Within PBE+rVV10L, HgSiN<sub>2</sub> (space group #166) (at a pressure of 2.5 GPa) (remark: doubtful: it includes the strain energy of another functional's geometry) is found to have a ΔH relative to I-42d of 413.0 meV/atom.